Simulation summary

crystal; space group; functional; highest Γ-point phonon frequency including LO–TO splitting [cm⁻¹]; Δn(0)
SrFeSbO5; Pbam; r²SCAN, with HSE06's ε∞; 746; 0.57